Simulation summary

[HSE12] monoclinic Cd3 Hg3 S3 Se2 Te1 (space group Cm, No. 8) (remark: doubtful: it includes the strain energy of another functional's geometry): formation energy referenced to the Cm phases of Cd3Hg3Se2Te4 and Cd3Hg3Se2S4 = 19.30 meV/atom